Mg<sub>3</sub>CuAu<sub>2</sub> (Cmmm) by DFT (r2SCAN) → elastic constant (C44) 62.0 GPa, elastic constant (C55) 63.6 GPa, elastic constant (C66) 15.4 GPa
beta-Ge3N4 (P63/m) by DFT (r2SCAN) → electron density of states mass 0.26 m_e, effective density of conduction states at 300 K 3.3e+18 per cm³, distance to the next conduction band 1.30 eV, hole mass 3.1 m_e, hole density of states mass 5.8 m_e, effective density of valence states at 300 K 3.5e+20 per cm³
TaCuGaAl (Pmmm) by DFT (r2SCAN) → bulk modulus 159 GPa
Sr12P6O (R-3) by r²SCAN+rVV10 → formation energy -1.23 eV/atom
Sc<sub>3</sub>Hf<sub>2</sub>Co<sub>2</sub> (C2/m) by DFT (r2SCAN) → mean Bader charge (Sc) 1.31 e, mean Bader charge (Hf) 0.24 e, mean Bader charge (Co) -2.21 e
Rh<sub>4</sub>CuGa<sub>3</sub> (R-3m) by DFT (r2SCAN) → electrons per atom (filled shells, Rh 4d) 8.4, band centre from the Fermi level (filled shells, Rh 4d) -2.60 eV, electrons per atom (filled shells, Cu 3d) 9.7, band centre from the Fermi level (filled shells, Cu 3d) -2.42 eV, electrons per atom (filled shells, Ga 4s) 1.0, band centre from the Fermi level (filled shells, Ga 4s) -7.60 eV
Sc<sub>2</sub>IrIn (P4/mmm) by DFT (r2SCAN) → electrons per atom (filled shells, In 5p) 2.5, band centre from the Fermi level (filled shells, In 5p) -2.70 eV
C<sub>13</sub>H<sub>10</sub>BF<sub>2</sub>N<sub>3</sub> (Cc) by r²SCAN+rVV10 → volume 9.5 Å³/atom
MgIn<sub>2</sub>Al (I-4m2) by DFT (r2SCAN) → colour CIELAB (L*) 96, colour CIELAB (a*) 0.00, colour CIELAB (b*) 0.00, colour CIELAB (C*) 0.00
Cr<sub>3</sub>Ti(PO<sub>4</sub>)<sub>6</sub> (P1) by r²SCAN+U → formation energy -2.29 eV/atom
NaLi3Ge2 (Pnma) by DFT (r2SCAN) → plasma frequency 3.54 eV, rms Fermi velocity 7.31 ×10⁵ m/s, resistivity times mean free path 29.5 ×10⁻¹⁶ Ω m², lowest plasma frequency 1.29 eV, highest plasma frequency 4.29 eV, resistivity times mean free path along best axis 19.7 ×10⁻¹⁶ Ω m²
NaSrInI<sub>4</sub> (Imma) by r²SCAN+rVV10 → field gradient Vzz (Na) 0.53 ×10²¹ V/m², field gradient's asymmetry (Na) 0.95, quadrupole coupling size (Na) 1.34 MHz, highest NQR line (Na) 0.763 MHz, field gradient Vzz (Sr) 4.09 ×10²¹ V/m², field gradient's asymmetry (Sr) 0.55
K<sub>3</sub>HSe (Pm-3m) by r²SCAN+rVV10 shifted to the HSE06 gap → refractive index at long wavelengths 1.85, electronic permittivity 3.44, refractive index at 589 nm 1.93, Abbe number 15, onset of direct absorption at 1 per μm 3.99 eV, calculated onset above band gap 0.01 eV
RbAuPSe<sub>2</sub>S (C2/m) by r²SCAN+rVV10 → volume 26.9 Å³/atom
MgAg<sub>6</sub>In (Amm2) by DFT (r2SCAN) → permittivity at 633 nm (ε1) -18, permittivity at 633 nm (ε2) 6.5
WMoSe2S2 (P-3m1) by r²SCAN+rVV10 → gap slope with pressure -25.4 meV/GPa, calculated gap slope with log volume 1.02 eV, calculated least direct gap slope with log volume -1.15 eV, hydrostatic bulk modulus 40.2 GPa
Yb3Cu4Si4 (Immm) by DFT (r2SCAN) → states at Fermi level with spin-orbit coupling 1.61 per eV per atom
Ga<sub>2</sub>VCl<sub>8</sub> (C2/c) by r²SCAN+U+rVV10 → mean Bader charge (Ga) 1.64 e, mean Bader charge (V) 1.45 e, mean Bader charge (Cl) -0.59 e
Mg3BiSb (P3m1) by r²SCAN with spin–orbit coupling → valence spin splitting 38 meV, valence spin splitting coefficient α 0.83 eV Å, conduction spin splitting 2 meV
Na<sub>3</sub>Yb<sub>2</sub>CrO<sub>6</sub> (C2/m) by r²SCAN+U → mean Bader basin volume (Na) 8.1 Å³, mean Bader basin volume (Yb) 12.1 Å³, mean Bader basin volume (Cr) 8.3 Å³, mean Bader basin volume (O) 14.9 Å³
Ca3Au4Zn7 (C2/m) by DFT (r2SCAN) → shear modulus 26.9 GPa, Young's modulus 72.2 GPa, Poisson ratio 0.34, density 8.56 g/cm³, hydrostatic bulk modulus 76.8 GPa, universal anisotropy index 0.53
LaFe<sub>2</sub>Al<sub>9</sub> (P6/mmm) by DFT (r2SCAN) → electrons per atom (filled shells, La 5d) 1.9, band centre from the Fermi level (filled shells, La 5d) -2.41 eV, electrons per atom (filled shells, La 4f) 0.2, band centre from the Fermi level (filled shells, La 4f) -0.97 eV, electrons per atom (filled shells, Fe 3d) 7.2, band centre from the Fermi level (filled shells, Fe 3d) -1.70 eV
K4Os2OCl10 (I4/mmm) by r²SCAN+rVV10 → electron mass (in the ab plane) 21 m_e, electron mass (along c) 4.1 m_e
NbPdAu (I4mm) by DFT (r2SCAN) → states at the Fermi level per eV per atom of its element (Nb 4d) 1.29, states at the Fermi level per eV per atom of its element (Pd 4d) 0.29, states at the Fermi level per eV per atom of its element (Au 5d) 0.15
NaBa<sub>3</sub>O<sub>2</sub> (Cmcm) by r²SCAN+rVV10 → mean Bader basin volume (Na) 83.9 Å³, mean Bader basin volume (Ba) 43.1 Å³, mean Bader basin volume (O) 20.3 Å³
C<sub>18</sub>H<sub>4</sub>F<sub>10</sub>N<sub>2</sub>O (P1) by r²SCAN+rVV10 shifted to the HSE06 gap → refractive index at 589 nm (at 41° from c) 1.55, refractive index at 589 nm (at 6° from b) 1.92, refractive index at 589 nm (at 42° from a) 3.58
In<sub>7</sub>Te (Fm-3m) by DFT (r2SCAN) → field gradient Vzz (Te) 0.00 ×10²¹ V/m²
CsNdTe<sub>2</sub> (R-3m) by r²SCAN+rVV10 → elastic constant (C11) 51.8 GPa, elastic constant (C12) 14.6 GPa, elastic constant (C13) 19.9 GPa, elastic constant (C33) 52.8 GPa, elastic constant (C44) 20.7 GPa, elastic constant (C14) 9.4 GPa
Rb<sub>3</sub>YbV<sub>2</sub>O<sub>8</sub> (P-3m1) by DFT (r2SCAN) → mean electron effective mass 47.00 m_e
Ta<sub>2</sub>NiSe<sub>6</sub> (C2/m) by r²SCAN+rVV10 → bulk modulus 42 GPa
Sr<sub>2</sub>GaAl (P2<sub>1</sub>/m) by DFT (r2SCAN) → calculated band gap 0.00 eV
Sc<sub>2</sub>Pt<sub>9</sub>Zn (P4/mmm) by DFT (r2SCAN) → quadrupole coupling size (Zn) 0.771 MHz, highest NQR line (Zn) 0.231 MHz